Simulation summary

Ba$_2$InNbO$_6$ (P4/mmm, No. 123), ε$_{biax}$ = +1% in the (001) plane, all other strains zero by SevenNet-l3i5 (machine-learned potential) → strain energy per atom 3.076 meV atom⁻¹, direction-averaged in-plane stress σ$_{ip}$ (positive for tension) 3.198 GPa
Al5InN4As2 (Cm), -2.4% uniaxial strain along [001] by PET-MAD-S 1.6 (machine-learned potential) → strain energy per atom 3.931 meV atom⁻¹, uniaxial stress (tension positive) -3.548 GPa
CdZn2S2Te (P3m1), +1% biaxial strain in the (11-20) plane, other dimensions held by PET-OMat-S (machine-learned potential) → strain energy per atom 1.870 meV atom⁻¹, direction-averaged in-plane stress σ$_{ip}$ (positive for tension) 1.168 GPa
MgZn5O6 (R3), +1.5% biaxial strain in the (10-10) plane by MACE-MPA-0+D3(BJ) (machine-learned potential) → strain energy per atom 3.102 meV atom⁻¹, direction-averaged in-plane stress σ$_{ip}$ (positive for tension) 2.770 GPa